compound & symmetry & case & theory & remark & result \\
\hline
tetragonal YRh$_4$B$_4$ & #137 & substitutional S impurity at the B site, 1 in 16 & DFT-PBEsol & - & substitution energy 0.7 eV \\
monoclinic LaAuS$_2$ (010) surface & #12 & 6.9 Å film & DFT-HSE06 & doubtful: it includes the strain energy of another functional's geometry & surface energy 0.5 J/m² \\
orthorhombic TiV$_2$Mn & #71 & neutral Ti-on-vanadium antisite defect, 36-atom cell, from the pure elements & r²SCAN+rVV10 & - & formation energy 0.2 eV \\
Cd2HgTe3 & P-4m2 & neutral Te vacancy (site 2 of 3), 24-atom cell, from the pure elements & PET-OMat-S (machine-learned potential) & - & formation energy 1.3 eV \\
monoclinic ordered AlTa$_{0.5}$Nb$_{0.5}$O$_4$ & #8 & neutral Al monovacancy (site 1 of 2), 36-atom cell, from the pure elements & MACE-MPA-0 (machine-learned potential) & - & formation energy 11.5 eV \\
triclinic Hg$_3$As$_2$Cl$_2$ & #2 & - & r²SCAN+D3(BJ) & - & volume 29 Å³ per atom \\
gamma-TeO2 & P212121 & Be substituting for Te, 1 in 8 & r²SCAN+rVV10 & doubtful: it includes the strain energy of another functional's geometry & substitution energy -1.6 eV \\
Mg12PdIn3 & P4/mmm & - & LAK & - & density of states within about 0.4 eV of the Fermi level 0.357 states/eV per atom \\
Pd5Au2Cu & I4/mmm & Pt substituting for Au, 12.5% Pt & DFT-r2SCAN & - & density of states within about 0.4 eV of the Fermi level 1.044 states/eV per atom \\
monoclinic NaAgV$_2$O$_4$F$_4$ & #13 & substitutional Zr impurity at the vanadium site, 1 in 8 & PBE0 & - & theoretical gap between filled and empty levels 2.106 eV; net spin moment of the cell 1 μB; largest spin moment on one atom 0.420 μB \\
Mg6IrBi2 & #157 & - & HISS & - & density of states within about 0.4 eV of the Fermi level 0.201 states/eV per atom \\
monoclinic PdNi$_2$Ge$_2$ & #6 & - & DFT-PBEsol & without LO-TO splitting & highest zone-center phonon frequency 275 cm⁻¹ \\
monoclinic CsSnFBr$_2$ (010) surface & #11 & 6.6 Å film & optB88-vdW & doubtful: it includes the strain energy of another functional's geometry & surface energy 0.4 J/m² \\
monoclinic V$_2$IrCoGe$_2$ & #6 & substitutional Ni impurity at the Ir site (site 3 of 4), 1 in 8 & DFT-PBEsol & - & substitution energy 0.5 eV \\
TiPt6In & P4/mmm & - & DFT-r2SCAN & - & lattice constant a 3.969 Å; lattice constant c 7.946 Å \\
rhombohedral FePd$_3$ & #166 & - & DFT-PBEsol & - & volume 14 Å³ per atom \\
orthorhombic Sr$_5$Pb$_3$F & #69 & - & optB88-vdW & - & density of states within about 0.4 eV of the Fermi level 0.595 states/eV per atom \\
WMoCuAl9 & P312 & Ga substituting for Al (site 4 of 4), 1 in 27 & DFT-HSE06 & - & density of states within about 0.4 eV of the Fermi level 0.401 states/eV per atom \\
orthorhombic BiSbSe$_3$ & #31 & 2D slab, 2 layers & DFT (LDA) & - & hole mass (harmonic mean over directions) 0.625 m_e \\
tetragonal Ti$_3$CuZn$_2$ (110) surface & #123 & 7.8 Å film & DFT-PBEsol & - & work function 4.0 eV \\
monoclinic CsZnInP$_2$ (010) surface & #12 & 4.2 Å film & BEEF-vdW & doubtful: it includes the strain energy of another functional's geometry & surface energy 0.4 J/m² \\
orthorhombic LaTaN$_2$O (010) surface & #57 & 8.4 Å film & DFT-HSE06 & - & electron affinity 2.9 eV \\
δ-Al$_3$Ni$_2$ & - & substitutional Fe impurity at the Al site (11-fold site), 1 in 18 & DFT-PBEsol & - & density of states within about 0.4 eV of the Fermi level 0.380 states/eV per atom; spin polarisation near the Fermi level -11.61 %; net spin moment of the cell 3.191 μB; largest spin moment on one atom 2.720 μB \\
monoclinic InGa$_2$TeSe$_2$ & #8 & 2D slab, 2 layers & r²SCAN+D3(BJ) & doubtful & ionization potential 5.3 eV \\
Ti3AuH3 & Pm-3n & W substituting for Ti, 1 in 12 & MS0 & - & density of states within about 0.4 eV of the Fermi level 0.470 states/eV per atom \\
K$_2$VBr$_6$ & - & (111) slab, about 12 Å thick (on the ordered crystal's own axes) & DFT-PBEsol & - & lattice constant a 7.185 Å; mean distance to the nearest neighbour 2.683 Å; height between the outermost atoms 8.763 Å \\
Si5Ge3Sn2 & Imm2 & neutral Sn vacancy (next to 2 Ge and 2 Si), 30-atom cell, from the pure elements & DFT-HSE06 & doubtful: it includes the strain energy of another functional's geometry & formation energy 2.9 eV \\
MgCd2S3 & Cmc21 & (100) surface, 12.2 Å film & DFT-PBEsol & - & theoretical smallest direct gap 2.192 eV \\
Cd7ZnSe5Te3 & P3m1 & P substituting for Se (site 3 of 5), 1 in 15 & DFT-r2SCAN & - & theoretical gap between filled and empty levels 0.000 eV \\
orthorhombic Ti$_3$GeC (110) surface & #63 & 6.0 Å film & DFT-r2SCAN & - & mean distance to the nearest neighbour 2.141 Å; distance between the film's outermost nuclei 5.011 Å; shortest distance between two atoms 1.938 Å \\
Co$_2$PtNi$_2$ & - & (110) slab, about 7 Å thick (on the ordered crystal's own axes) & DFT-PBEsol & - & lattice constant a 3.645 Å; lattice constant b 17.29 Å; mean distance to the nearest neighbour 2.387 Å; height between the outermost atoms 5.709 Å \\
CaY2O2 & I4/mmm & (100) surface, 9.7 Å film & DFT-r2SCAN & - & work function 2.5 eV \\